Computed values

HSE06 hybrid DFT predicts that the (100) facet of K$_2$MgSnTe$_4$ (potassium magnesium tin telluride) in No. 121 (thickness t = 8.6 Å) has an electron affinity of 3.8 eV.

mBEEF predicts that an ultrathin sheet of Ti$_2$MnTe$_6$ (titanium manganese telluride) has a density of states within about 0.4 eV of the Fermi level of 0.374 states/eV per atom, a spin polarisation near the Fermi level of 48.18 % and a largest spin moment on one atom of 3.568 μB.

HSE12s predicts that the (11-20) facet of Rb$_2$NaRhBr$_6$ (rubidium sodium rhodium bromide) in No. 164 (thickness t = 11.0 Å) has an electron affinity of 4.0 eV.

r2SCAN meta-GGA gives Ti$_2$Ni$_2$Ga intermetallic in No. 127 a lattice constant a of 6.705 Å, a lattice constant c of 3.036 Å, a density of 6.883 g/cm³, a mean distance to the nearest neighbour of 2.474 Å and a shortest distance between two atoms of 2.427 Å.

r2SCAN+rVV10 predicts that a neutral native magnesium interstitial (Mg$_\text{i}$) in MgGe$_2$I$_6$ in No. 2 (36-atom simulation cell, with respect to the elemental phases) has a formation energy of 0.1 eV.

BEEF-vdW gives the (110) facet of Fr$_3$Bi intermetallic in No. 225 (thickness t = 9.9 Å) (remark: doubtful) a density of states within about 0.2 eV of the Fermi level of 0.853 states/eV per atom.

MACE-MPA-0 (machine-learned potential) predicts that aluminum incorporated on the germanium sublattice (Al$_\text{Ge}$) (4-fold site) in Sr$_2$AgGa$_4$Ge$_3$ (strontium silver gallium germanide) in No. 21 (1 out of 9) (remark: doubtful) has a substitution energy of -0.2 eV.

PBEsol+DMFT predicts that YMnCrSi2 in I-4m2 has a largest lasting moment of a d shell in the paramagnet of 2.612 μB and a largest instantaneous moment of a d shell of 3.129 μB.

r2SCAN meta-GGA gives the Pb₃SSeTe(110) surface in No. 12 (12.4 Å thick film) an ionization energy of 4.8 eV.

DFT (PBEsol) predicts that SrScPt$_2$Zn intermetallic in No. 119 has a lowest optical phonon at the zone centre (negative if imaginary) of 86.22 cm⁻¹.

r2SCAN meta-GGA gives a neutral Co-on-Rh antisite in La8Rh3Co in R-3m (24-atom cell) a mean outward shift of the defect site's first shell of neighbours of -0.079 Å and a largest shift of a host atom of 0.097 Å.

SevenNet-l3i5 (machine-learned potential) predicts that a neutral vacancy on the oxygen sublattice (V$_\text{O}$) (site 2 of 3) in CuSr$_2$B$_2$O$_6$ in No. 14 (44-atom simulation cell, with respect to the elemental phases) has a formation energy of 3.5 eV.

DFT (PBEsol) gives a neutral fluorine interstitial (F$_\text{i}$) in gallia (Ga$_2$O$_3$) in No. 194 (supercell of 40 atoms, under oxygen-rich conditions) a formation energy of 1.5 eV.

HSE06 hybrid DFT predicts that niobium incorporated on the tantalum sublattice (Nb$_\text{Ta}$) in barium metatantalate (BaTa$_2$O$_6$) in No. 12 (1 out of 12) (remark: doubtful: two programs disagree under PBEsol) has a substitution energy of 0.6 eV.

HSE06 hybrid DFT predicts that a neutral vacant strontium site (Va_Sr) in RuScSr₂O₆ in No. 12 (30-atom supercell) (remark: not the ground state; doubtful) has a computed widest gap near the Fermi level of 0.550 eV, a computed gap between filled and empty levels of 0.000 eV, a net spin moment of the cell of 3 μB and a largest spin moment on one atom of 1.801 μB.

r2SCAN meta-GGA gives Re$_2$WNi$_{12}$ intermetallic in No. 87 a volume of 11 Å³/atom.

DFT-LDA predicts that the (110) facet of MnCoPtGa intermetallic in No. 216 (thickness t = 6.3 Å) (remark: doubtful: it includes the strain energy of another functional's geometry) has a surface energy of 2.3 J/m2.

r2SCAN+rVV10 predicts that PtSeO3 in P21/m has a hole mass (harmonic mean over directions) of 1.832 m_e, a shear modulus (Hill average) of 18.78 GPa, a Young's modulus (Hill average) of 48.16 GPa and a Poisson's ratio (Hill average) of 0.282.

r2SCAN meta-GGA gives S substituting for N (next to 2 Cr) in U2CrN3 in Immm (16.7% S) (remark: doubtful) a density of states within about 0.4 eV of the Fermi level of 0.787 states/eV per atom, a spin polarisation near the Fermi level of 39.84 %, a net spin moment of the cell of 4.58 μB and a largest spin moment on one atom of 1.951 μB.

DFT (PBEsol) predicts that the (110) surface of Ti2RuNi2Al5 in P4/mmm (4.1 Å film) has a work function of 4.4 eV.

DFT-LDA gives the (001) facet of Ti$_3$Ni intermetallic in No. 63 (thickness t = 8.2 Å) a density of states within about 0.2 eV of the Fermi level of 1.499 states/eV per atom.

r2SCAN+rVV10 predicts that sulfur incorporated on the oxygen sublattice (S$_\text{O}$) (next to 2 Ru and 1 W) in RuWO$_5$ (ruthenium tungsten oxide) in No. 38 (1 out of 20) (remark: doubtful: the cells may differ in a second way, such as a distortion that only some of them made, so their differences needn't come from the stated change) has a substitution energy of 2.8 eV.

DFT (PBEsol) predicts that Hf substituting for Zr (next to 2 In and 10 Zr) in Zr5In in P-62m (1 in 30) has a density of states within about 0.4 eV of the Fermi level of 1.028 states/eV per atom.

BEEF-vdW predicts that the (10-10) facet of ScNiSn intermetallic in No. 189 (thickness t = 12.3 Å) has a density of states within about 0.2 eV of the Fermi level of 0.653 states/eV per atom.